{"compound": "RbYSe2", "space_group": "R-3m", "method": "r2SCAN+rVV10", "enthalpy of formation [eV per atom]": -2.0}
{"compound": "Y4Zr3O12", "space_group": "P-1", "method": "r2SCAN meta-GGA", "average Bader charge of Y [e]": 2.24, "average Bader charge of Zr [e]": 2.67, "average Bader charge of O [e]": -1.41}
{"compound": "BaHfGeO5", "space_group": "C2/c", "method": "r2SCAN meta-GGA", "enthalpy of formation [eV per atom]": -3.0}
{"compound": "Li4CuTeO6", "space_group": "C2", "method": "HSE06 hybrid DFT", "calculated band gap Eg [eV]": 4.0}
{"compound": "Ni7UO2(BO4)2(BO3)2", "space_group": "Pnnm", "method": "r2SCAN+U", "shortest B–O bond length [Å]": 1.37, "shortest U–O bond length [Å]": 1.92, "shortest Ni–O bond length [Å]": 1.97}
{"compound": "Y3Mg3PtAl2", "space_group": "P-62m", "method": "r2SCAN meta-GGA", "optical absorption per unit volume of a small spherical particle in water between 400 and 700 nm [μm²/μm³]": 24, "optical absorption per unit volume of a small spherical particle in water between 700 and 1350 nm [μm²/μm³]": 5.5}
{"compound": "La4Ni2Zn3", "space_group": "P2/m", "method": "r2SCAN meta-GGA", "cell volume per atom [Å^3/atom]": 23}
{"compound": "Th4Pd10In21", "space_group": "C2/m", "method": "r2SCAN meta-GGA", "density of states at the Fermi energy [per eV per atom]": 0.29}
{"compound": "CePuAl4", "space_group": "F-43m", "method": "r2SCAN meta-GGA", "average Bader charge of Ce [e]": 1.01, "average Bader charge of Pu [e]": 0.78, "average Bader charge of Al [e]": -0.45}
{"compound": "SrZn7Al5", "space_group": "Imm2", "method": "r2SCAN meta-GGA", "ε2 at 3 eV excluding the intraband (Drude) term": 14, "ε2 at 5 eV excluding the intraband (Drude) term": 2.8}
{"compound": "C13H10N2O3", "space_group": "P-1", "method": "r2SCAN+rVV10 shifted to the HSE06 gap", "long-wavelength index of refraction": 1.88, "ion-clamped dielectric constant": 3.55, "n(589 nm)": 1.99, "Δn (long-wavelength limit)": 0.476, "birefringence (λ = 589 nm)": 0.625, "Abbe number (νd)": 8.1}
{"compound": "Sr3Ni6Si2P4", "space_group": "Immm", "method": "r2SCAN meta-GGA", "free-carrier plasma frequency [eV]": 3.58, "rms Fermi velocity ⟨v_F²⟩^(1/2) [×10⁵ m/s]": 3.85, "electrical resistivity times electron MFP [×10⁻¹⁶ Ω m²]": 15.4, "smallest intraband plasma frequency [eV]": 2.68, "largest intraband plasma frequency [eV]": 4.74, "ρ × λ (best axis) [×10⁻¹⁶ Ω m²]": 8.99}
{"compound": "Ti2Mn2RhIrAl2", "space_group": "P-4m2", "system": "193Ir Mössbauer spectroscopy", "method": "r2SCAN meta-GGA", "Ir isomer shift δ (vs. Ir metal) [mm/s]": 1.27}
{"compound": "LiScGeS3", "space_group": "P21/m", "method": "r2SCAN+rVV10", "enthalpy of formation [eV per atom]": -1.4}
{"compound": "LiAgSb2Se4", "space_group": "P2/m", "method": "r2SCAN meta-GGA", "cell volume per atom [Å^3/atom]": 24}
{"compound": "La2MgN", "space_group": "Imma", "method": "r2SCAN+rVV10", "net magnetic moment μ [Bohr magnetons per atom]": 0.1}
{"compound": "AgAlCr4S8", "space_group": "F-43m", "method": "r2SCAN meta-GGA", "elastic constant C11 [GPa]": 133, "elastic constant C12 [GPa]": 71.5, "elastic constant C44 [GPa]": 43.0}
{"compound": "Ba4RhAsBr2", "space_group": "P2/m", "method": "r2SCAN+rVV10", "principal EFG component Vzz at the Rh site [×10²¹ V/m²]": -1.17, "EFG asymmetry (Rh)": 0.68, "principal EFG component Vzz at the As site [×10²¹ V/m²]": 4.33, "EFG asymmetry (As)": 0.02, "magnitude of the As quadrupole coupling constant [MHz]": 32.5, "highest nuclear quadrupole resonance frequency of arsenic [MHz]": 16.3}
{"compound": "SbAsP2", "space_group": "R3m", "method": "r2SCAN+rVV10", "shortest As–P bond length [Å]": 2.44, "shortest Sb–P bond length [Å]": 2.56}
{"compound": "ZrCu2P2", "space_group": "Cmcm", "method": "r2SCAN meta-GGA", "reflectance (λ = 450 nm) [%]": 50, "reflectance (λ = 550 nm) [%]": 54, "reflectance (λ = 633 nm) [%]": 55, "reflectance (λ = 650 nm) [%]": 55}
{"compound": "Cd(CH4N2S)2(SCN)2·2H2O", "space_group": "P-1", "method": "r2SCAN+rVV10", "number of electrons in occupied 4d states per Cd atom": 10, "barycentre of the filled part of the Cd 4d band referenced to the valence band edge Ev [eV]": -7.18, "number of electrons in occupied 2p states per C atom": 2.0, "barycentre of the filled part of the C 2p band referenced to the valence band edge Ev [eV]": -4.85, "number of electrons in occupied 2p states per O atom": 5.0, "barycentre of the filled part of the O 2p band referenced to the valence band edge Ev [eV]": -4.54}
{"compound": "ZnAu2F8", "space_group": "P21/c", "method": "r2SCAN meta-GGA", "VB1–VB2 splitting [eV]": 0.00}
{"compound": "CaPaO2N", "space_group": "I4/mcm", "method": "r2SCAN+SOC", "spin splitting of the valence band [meV]": 0.00, "k-linear spin-splitting coefficient of the valence band [eV Å]": 0.00, "spin splitting of the conduction band [meV]": 0.00, "conduction-band spin-splitting constant α [eV Å]": 0.00}
{"compound": "MgGa2Ge2", "space_group": "P-3m1", "method": "r2SCAN meta-GGA", "bulk resistivity times mean free path along the axis where the product is largest [×10⁻¹⁶ Ω m²]": 37.4}